Within r2SCAN meta-GGA, InZr2C MAX phase (space group P63/mmc) (r2SCAN structure) is found to have a resistivity–mean free path product for transport along a, constant-λ approximation of 16.1 ×10⁻¹⁶ Ω m², a ρ₀λ product along c (constant mean free path approximation) of 77.1 ×10⁻¹⁶ Ω m² and a constant-mean-free-path ρλ (harmonic mean over the three principal axes) of 21.8 ×10⁻¹⁶ Ω m².
The B interstitial (B_i) in wurtzite zinc(II) oxide (with the pure elements as reservoirs) was studied in r²SCAN with HSE06 band edges (remark: a lower state may be missing; an unsure finite-size correction; not checked against measurements), where its formation energy with the Fermi level at midgap equals -1.11 eV and its q minimizing the formation energy E_f(q) at EF = Eg/2 above the VBM equals 3 e.
monoclinic Hf0.5Zr0.5O2 (P21/c) with uncompensated O vacancies on 1.56% of O sites (stress-free, one quasi-random Hf16Zr16O63 cell) was studied in HSE06 on r²SCAN+rVV10 geometries (remark: not checked against measurements), where its offset of the highest occupied level from that of the polar Pca2_1 phase, aligned at the anions equals -0.05 eV and its CBM relative to the polar Pca21 phase's CBM, anion-aligned equals -0.08 eV.
Within ωB97X-D3(BJ), gaseous Ir(iPr-amd)(CO)2⁻ (doublet, anion of: dicarbonyl(N,N'-diisopropylacetamidinato)iridium) is found to have a shortest centre–ligand Ir–N bond distance of 2.182 Å, a max. central atom-ligand distance d(Ir-N) of 2.197 Å, an Ir–C distance (center to ligand) of 1.834 Å, a C–Ir–C angle of 96 deg, a θ_min(C–Ir–N) of 105 deg and a largest angle subtended at Ir by C and N of 155 deg.
Within ωB97X-D3(BJ), the gas-phase protolysis SiH(CH3)3 + N2H4 → SiH(CH3)2(NHNH2) + CH4 is found to have a length of the newly formed Si–N bond in the first product of 1.73 Å, a Mayer's bond order for the new silicon-nitrogen bond in the first-listed product of 1.11, a Hirshfeld charge of Si in the first product of 0.39 e, a new H–C bond length in the second product of 1.10 Å and a Mayer bond order between the newly bonded H and C atoms in the second product of 1.00.
A P atom (bonded to 3 Ru of the surface) of reacted PH3 (split into P (on Ru) and 3 × H (on Ru)) on Ru(0001) (clean surface) (coverage 0.99 per nm²) was studied in RPBE ΔSCF on r²SCAN+rVV10 geometries (remark: not checked against measurements; other products may be lower), where its P 2p3/2 chemical shift from phosphorus bonded to 3 H in the free PH3 molecule, vacuum-referenced by adding the adsorbate-free surface's work function equals -3.89 eV.
Within r²SCAN+rVV10 with PBEsol's Born charges and ε∞, (In + F)-doped rutile TiO2 (8-f.u. cell, 2 Ti replaced with In, 2 O replaced with F) (lowest arrangement found, stress-free, space group Amm2, the ideal rutile cell's axes a ≤ b, single domain at 0 K and fixed strain) (remark: this method missed its lab check; undoped rutile TiO2 comes out much too soft) is found to have an effective k value along b over ±1 MV/cm of 58.9, an induced polarization along b at 1 MV/cm (stiffer sense) of 5.01 μC/cm², an ESD at 1 MV/cm along b (stiffer bias polarity) of 2.44 J/cm³, an induced polarisation along the b axis at 1 MV/cm (softer polarity) of 5.24 μC/cm² and a stored energy density ∫E dP from 0 to 1 MV/cm along b, on the softer side of the P–E curve of 2.60 J/cm³.
The reaction [C3H5O]* + MoCl5 → Cl* + [C3H5O]MoCl4* at a full inhibitor layer of acetone (bound by acetone → C3H5O* + ½ H2; 4.6 per nm²) on bare Mo(110) slab (1.54 nm² cell, gas at 10 Pa) was studied in transition-state theory on optB88-vdW//r²SCAN+rVV10 (remark: not checked against measurements; each molecule is taken to wait as the bound ion; from a constrained structure, not a true saddle; the adsorbed precursor is ionized, so this holds only at about one per cell; the top may be a constrained point on the way into the layer; with estimated vibrations), where its Arrhenius Ea of the reaction from the adsorbed state at 400 °C equals 0.36 eV, its log k (base 10, k in s⁻¹) for the surface reaction from the adsorbed state at 400 °C equals 9.3 and its log10(forward TOF / s⁻¹) at 400 °C, without the back reaction equals 4.1.
RhCl(CO)2* dissociation to Rh(CO)2* + Cl* on B/Rh(111) with 23.8 B atoms/nm² (1.01 nm² cell) was studied in r²SCAN+rVV10//rev-vdW-DF2 (remark: the same calculation in rev-vdW-DF2 missed its lab check on clean surfaces' barriers; the surface itself rearranges; an adsorbed state may be short-lived; it may split as it lands; the layer has a lower arrangement that the search missed; the barrier may be too high, as the path starts above the reactants' lowest state; the saddle has no imaginary mode on a rigid slab; the layer rearranges into a lower form than its reference; the slab's lower magnetic state isn't used), where its ETS − EIS, with the adsorbed reactant as initial state equals 0.44 eV.
Within ωB97M-V//ωB97X-D3(BJ), gaseous MoO(acac)2⁻ (quartet, anion of: bis(acetylacetonato)oxomolybdenum) (remark: a ground state's spin is unsure) is found to have a ΔE_elec (doublet − quartet) of -0.23 eV.
Decohesion at a (0001) layer of niobium atoms substituting for cobalt in cobalt metal (space group P63/mmc) (4.78 Nb per nm² or 1 per 4 primitive cells of the plane, neutral cell, cut between atomic planes 1.98 Å apart) was studied in DFT (PBEsol) (remark: this method missed its lab check), where its segregation energy per Nb atom from the bulk to the relaxed fracture surface (negative for an embrittler) equals -0.20 eV and its change in relaxed work of separation ΔW_sep/W_sep,0 relative to the pure crystal equals -3.0 %.
Within rev-vdW-DF2//r²SCAN+rVV10, the removal of one surface atom as H2O(g) on α-cristobalite SiO2(101) surface carrying 4.9 fluorine atoms per nm² that has then adsorbed 3.7 HF per nm² (1.63 nm² cell) (remark: not checked against measurements; a rebuilt layer, which a real surface needn't reach; an upper bound) is found to have an E_rem, lowest value among the sites found, any ligands sourced from the surface of 0.24 eV.
Within a collision-limit estimate on CCSD(T)//PBE0-D3(BJ), the gas-phase reaction ZnMe(iBu) → ZnMe + iBu (remark: not checked against measurements) is found to have an upper limit of log10 k∞ (k∞ in s⁻¹) at 200 °C of -15.3, an upper limit of log10 k∞ (k∞ in s⁻¹) at 300 °C of -9.3 and an upper limit of log10 k∞ (k∞ in s⁻¹) at 400 °C of -5.1.
Within r2SCAN meta-GGA, zinc blende ZnO with Mg on 8.33% of the cation sites (stress-free, one quasi-random Zn44Mg4O48 cell) (remark: the same calculation in HSE06 missed its lab check) is found to have a computed VBM–CBM gap (counting any defect levels) of 1.34 eV.
Within ωB97M-V//ωB97X-D3(BJ), the gas-phase ion-pair formation e⁻ + ZrCl4(NCMe) → ZrCl3(NCMe)⁺ + Cl⁻ + e⁻ (NCMe: acetonitrile) (remark: not checked against measurements) is found to have a 0 K thermochemical threshold energy of 6.97 eV.
Atomic site-swapping disorder in AlCu3 (space group Pmmn) (long-range order parameter 0.00, where 1 is ordered and 0 random) was studied in DFT (PBEsol), where its typical Al–Al nearest-neighbor distance equals 2.66 Å, its typical nearest-neighbor distance from Al to Cu equals 2.49 Å and its typical Cu–Cu nearest-neighbor distance equals 2.53 Å.
The reaction Si-H + NH3 → Si-NH2 + H2 of one molecule with one Si-H bond in hydrogenated amorphous silicon carbonitride (a-SiCN:H, 39 at.% H, Si36N22C28H54 cell) (at one 1.49 Å bond picked for a low product, with the attacked Si bonded to 1 H, 2 N and 1 C, and the leaving H to 1 Si) was studied in r²SCAN+rVV10 (remark: not checked against measurements; the glass is a bond-switching model), where its energy of the pre-reaction complex relative to the gas-phase molecule and the bare glass equals -0.32 eV.
A Zn atom (bonded to 5 O at 1.92 to 2.26 Å) in amorphous InGaZnO4 of low density (5.24 g/cm³) (defect-free, quenched sample 2) was studied in HSE06 on r²SCAN geometries (remark: such values missed their lab check; a learned potential made the glass), where its ⁶⁷Zn NQCC (C_Q) equals -14.0 MHz.
adsorbed I atoms on the Si-terminated IrSi(011) facet (b < a < c setting) (1.57 nm² cell) was studied in rev-vdW-DF2, where its surface work function at 10.2 adsorbates/nm² equals 4.83 eV and its average Bader charge per adsorbate at a coverage of 10.2 nm⁻² equals -0.13 e.
Within r²SCAN on HSE06 geometries, a silicon–carbon divacancy (V_Si–V_C) in β-carborundum (3C polytype, charge -1, spin 1/2, about Cs symmetry, nucleus: Si with 4 C at 1.88 to 1.89 Å, 4.63 Å from the atom with the most spin, mean of 2 alike) is found to have a spin density integrated over the atom's Voronoi cell of 0.006 electrons.
single Ag adatom on a free-standing pristine 1H-WSe2 monolayer (where it lands) was studied in r²SCAN+rVV10, where its Ag Bader charge equals 0.12 e, its Hirshfeld spin moment of Ag equals 0.55 μB, its spin moment of the whole cell (N↑ − N↓) equals 1 μB and its minimum Ag–Se distance equals 2.88 Å.
Within B3LYP-D4/C-PCM with 12 explicit outer waters, [Ga(NO3)2(H2O)4]⁺ in aqueous solution (octahedral, singlet, ligand bound by 2 O; ligand, in any protonation state: nitrate) is found to have an average distance between Ga and the ligand's coordinating O of 2.034 Å, a Ga–water bond distance (avg.) of 1.980 Å, a number of hydrogen bonds accepted from the solute by outer-shell water molecules of 6 and a number of solute–outer water hydrogen bonds with the solute as acceptor of 4.
the initial complex formed between AlH(CH3)2 and SiH2 in the gas phase en route to the insertion product AlH(SiH2CH3)(CH3) (singlet) was studied in PW6B95-D3(BJ)//ωB97X-D3(BJ) (remark: not checked against measurements), where its relative enthalpy ΔH at 298 K (isolated reactants taken as zero) equals -194.3 kJ/mol.
Within r²SCAN+rVV10, SiH2Cl2 on pristine rutile-type SnO2(110) (coverage 0.78 per nm², reacted: split into SiHCl2 (on O) and H (on O), 1 Si-H bond opened) (remark: not checked against measurements; electrons probably enter the slab's conduction band, so it's sensitive to the cell and method; depends on the slab's thickness; other products may be lower) is found to have a reactive adsorption energy from the gas (negative if exothermic) of -3.48 eV.